{"compound": "Sn-doped anatase TiO2 (I41/amd) with 3.12% of the Ti sites substituted (9.1×10²⁰ cm⁻³)", "system": "periodically doped with neutral impurities, r2SCAN cell parameters from before doping, excluding SOC", "method": "r²SCAN", "remark": "not checked against measurements", "computed E_g (undoped host) [eV]": 2.548, "computed eigenvalue gap between occupied and empty bands of the doped system on the k-mesh used [eV]": 2.596}
{"compound": "Mn-substituted β-Ga2O3 (C2/m, Mn on Ga sites, Mn/(Mn+Ga) = 4.17 at.%, 1.6×10²¹ cm⁻³)", "system": "periodically repeated neutral dopants, site with 6 O neighbors and point symmetry m, r2SCAN lattice constants of the pristine host, no SOC", "method": "r²SCAN", "remark": "not checked against measurements", "computed E_g (undoped host) [eV]": 2.964}
{"compound": "Cd-substituted BAs (F-43m, B-site dopant fraction 6.25%, dopant concentration 2.3×10²¹ cm⁻³)", "system": "periodically doped with neutral impurities, r2SCAN cell parameters from before doping, excluding SOC", "method": "HSE06 on r2SCAN geometries", "remark": "not checked against measurements", "computed E_g (undoped host) [eV]": 1.820}
{"compound": "BAs (F-43m) with C on 1.56% of the B sites (5.7×10²⁰ cm⁻³)", "system": "periodic array of neutral dopants, at the undoped r2SCAN lattice, no spin-orbit coupling", "method": "HSE06 on r2SCAN geometries", "remark": "not checked against measurements", "computed E_g (undoped host) [eV]": 1.826}
{"compound": "Zn2SnO4 (P4122) with Hf on 12.5% of the Sn sites (1.5×10²¹ cm⁻³)", "system": "periodic array of neutral dopants, at the undoped r2SCAN lattice, no spin-orbit coupling", "method": "TASK on r2SCAN geometries", "remark": "not checked against measurements", "computed E_g (undoped host) [eV]": 2.892, "computed eigenvalue gap between occupied and empty bands of the doped system on the k-mesh used [eV]": 3.050}
{"compound": "Si-substituted AlP (F-43m, P-site dopant fraction 6.25%, dopant concentration 1.5×10²¹ cm⁻³)", "system": "periodically doped with neutral impurities, r2SCAN cell parameters from before doping, excluding SOC", "method": "HSE06 on r2SCAN geometries", "remark": "not checked against measurements", "computed E_g (undoped host) [eV]": 2.284}
{"compound": "Bi-doped In2O3 (Ia-3, 9.5×10²⁰ cm⁻³, 3.12% of In sites substituted)", "system": "periodically repeated neutral dopants, site with 6 O neighbors and point symmetry -3, r2SCAN lattice constants of the pristine host, no SOC", "method": "HSE06 on r2SCAN geometries", "remark": "not checked against measurements", "computed E_g (undoped host) [eV]": 2.587}
{"compound": "GaN:Al (P63mc, [Al] = 2.7×10²¹ cm⁻³, 6.25% of Ga sites)", "system": "periodically doped with neutral impurities, r2SCAN cell parameters from before doping, excluding SOC", "method": "TASK on r2SCAN geometries", "remark": "not checked against measurements", "computed E_g (undoped host) [eV]": 2.987, "computed eigenvalue gap between occupied and empty bands of the doped system on the k-mesh used [eV]": 3.097}
{"compound": "bulk AlAs (F-43m) in which 3.12% of the arsenic sites are occupied by selenium (impurity density 6.8×10²⁰ cm⁻³)", "system": "periodically doped with neutral impurities, r2SCAN cell parameters from before doping, excluding SOC", "method": "TASK on r2SCAN geometries", "remark": "not checked against measurements", "computed E_g (undoped host) [eV]": 2.451}
{"compound": "V-doped InGaZnO4 (R3m, 11.1% of Ga sites substituted, 1.4×10²¹ cm⁻³)", "system": "crystal with separate Ga and Zn layers, neutral dopants in a periodic supercell, undoped r2SCAN lattice parameters, C_s site symmetry, without SOC", "method": "HSE06 on r2SCAN geometries", "remark": "not checked against measurements", "computed E_g (undoped host) [eV]": 2.995}
{"compound": "tellurium-doped 2H-WSe2 (P63/mmc) at a doping level of 3.2×10²⁰ atoms/cm³ (1% Se-site substitution)", "system": "layered bulk crystal, periodic neutral dopants, pristine r2SCAN+rVV10 cell, no SOC", "method": "LAK on r2SCAN+rVV10 geometries", "remark": "not checked against measurements", "computed E_g (undoped host) [eV]": 1.201, "computed eigenvalue gap between occupied and empty bands of the doped system on the k-mesh used [eV]": 1.194}